Calculated properties

1. amorphous Ge15Te45Se40: r2SCAN+rVV10 (remark: a learned potential made the glass) density ρ 4.974 g cm⁻³, modulus of elasticity 16.6 GPa, mean number of nearest neighbours 2.38, mean bond distance 2.557 Å, ΔEf -0.0254 eV atom⁻¹